{"formula": "Sc₂TeSe", "sg": "P4/mmm", "xc": "PET-OMAD-S (machine-learned potential)", "bulk modulus K [GPa]": 80}
{"formula": "Ir₂AlGa", "sg": "Fm-3m", "xc": "r2SCAN", "bulk modulus K [GPa]": 252}
{"formula": "Na₂PbHfSe₄", "sg": "P2/m", "xc": "PBEsol", "bulk modulus K [GPa]": 40}
{"formula": "CoPtCu₆", "sg": "P-6m2", "xc": "HSE06", "bulk modulus K [GPa]": 143}